DFT results

C(i) (q = 0) in SrRh6As4 (P-6m2) (33 atoms per supercell) was studied in DFT (PBEsol), where its density of states within about 0.4 eV of the Fermi level equals 0.479 states/eV per atom.

Within DFT (PBEsol), Ge(C) (site 1 of 2) in Ta4AlC3 MAX phase (doped with 16.7% germanium) is found to have a density of states within about 0.4 eV of the Fermi level of 0.438 states/eV per atom.

A neutral Sn-on-Ge antisite in Sn3GeSi2 (Cm) (36-atom cell) was studied in r²SCAN+SOC, where its density of states within about 0.4 eV of the Fermi level equals 0.053 states/eV per atom.

Within DFT (PBEsol), Mg5Hf3 (P4/mmm) is found to have a density of states within about 0.4 eV of the Fermi level of 0.649 states/eV per atom.

Within DFT (PBEsol), BaNi2Si (P6_3/mmc) is found to have a density of states within about 0.4 eV of the Fermi level of 0.691 states/eV per atom.

Within DFT (r2SCAN), Ga(Si) in Cu7Si (Fm-3m) (1-in-4 replacement) is found to have a density of states within about 0.4 eV of the Fermi level of 0.270 states/eV per atom.

Within SG4, a neutral Ga vacancy in AuGa2Se4 (P-42m) (28-atom cell) is found to have a density of states within about 0.4 eV of the Fermi level of 0.379 states/eV per atom.

Within DFT (r2SCAN), Ti3Te (P1) is found to have a density of states within about 0.4 eV of the Fermi level of 0.813 states/eV per atom.

Within rVV10, WOBr2I2 (C2/m) is found to have a density of states within about 0.4 eV of the Fermi level of 0.310 states/eV per atom, a shear modulus (Hill average) of 17.55 GPa, a Young's modulus (Hill average) of 44.38 GPa and a Poisson's ratio (Hill average) of 0.264.

V(Zn) (q = 0) in TiCu3Zn4 (P4/mmm) (32 atoms per supercell) was studied in DFT (PBEsol), where its density of states within about 0.4 eV of the Fermi level equals 0.530 states/eV per atom.

A neutral Pd-on-La antisite in BaLaPd2Sb2 (P-3m1) (24-atom cell) was studied in DFT (r2SCAN) (remark: doubtful), where its density of states within about 0.4 eV of the Fermi level equals 0.520 states/eV per atom.

V(Ru) (q = 0) in ZrRuAu2 (P4/mmm) (32 atoms per supercell) was studied in DFT (PBEsol) (remark: doubtful), where its density of states within about 0.4 eV of the Fermi level equals 0.454 states/eV per atom.